At the DD-PBE0 on HSE06 geometries level, Ti on Ga's site in β-Ga2O3 (C2/m) (charge 0, spin 1/2, on the Ga site with 6 O at a mean 2.00 Å, about Cs symmetry, nucleus: Ti with 6 O at 1.96 to 2.14 Å, part of the defect and with the most spin) (remark: transition-metal guests' couplings missed their lab check; the orbital term is left out, and may be large) shows an axial ⁴⁷Ti hyperfine coupling b (A∥ = a + 2b) of 17.5 MHz.

According to HSE06, Mo on the Ti site in tetragonal TiSrO₃ (charge 0, spin 1, about C4h symmetry, nucleus: Ti with 6 O at 1.88 to 1.99 Å, 3.9 Å from the atom with the most spin, mean of 2 alike) (remark: hardly checked against measurements for such a metal; some of the distortion may be the host's own; the orbital term is left out, and may be large) has an axial ⁴⁷Ti hyperfine coupling b (A∥ = a + 2b) of -0.25 MHz.

At the HSE06 level, a pair made of Ti on the Al site and S on the N site in wurtzite AlN (P6₃mc) (charge +1, spin 1/2, about Cs symmetry, nucleus: Ti with 4 N at 1.91 to 2.38 Å and 1 S at 2.36 Å, part of the defect and with the most spin) (remark: transition-metal guests' couplings missed their lab check; the orbital term is left out, and may be large) shows an axial ⁴⁷Ti hyperfine coupling b (A∥ = a + 2b) of 14.6 MHz.

According to r2SCAN on HSE06 geometries, a pair made of Ti on the Si site and As on the Si site in 4H-SiC (4H polytype, charge 0, spin 1/2, on the hexagonal site of Si and the quasi-cubic site of Si, about Cs symmetry, nucleus: Ti with 4 C at 2.01 to 2.13 Å, part of the defect and with the most spin) (remark: transition-metal guests' couplings missed their lab check; the orbital term is left out, and may be large; in a test radical the isotropic part was over 25% off the all-electron value) has an axial ⁴⁷Ti hyperfine coupling b (A∥ = a + 2b) of 10.7 MHz.

According to PBEsol on HSE06 geometries, a pair made of F on the O site and F on the O site in rutile TiO₂ (charge +1, spin 1/2, about C1 symmetry, nucleus: Ti with 6 O at 1.86 to 2.03 Å, 2.87 Å from the atom with the most spin) (remark: hardly checked against measurements for such a metal; this charge is never the stable one; the orbital term is left out, and may be large) has an axial ⁴⁷Ti hyperfine coupling b (A∥ = a + 2b) of -1.63 MHz.